Computed values

| Formula | Case | Method | ¹⁷O quadrupolar coupling constant C_Q [MHz] | Voronoi spin population of the atom [electrons] |
|---|---|---|---|---|
| zincite (ZnO) | Pb-on-Zn substitution (Pb_Zn), charge +1, spin 1/2, about C3v symmetry, nucleus: O with 3 Zn at 2.00 to 2.01 Å and 1 Pb at 2.19 Å, 2.19 Å from the atom with the most spin, mean of 4 alike | r2SCAN on HSE06 geometries | -1.90 | 0.154 |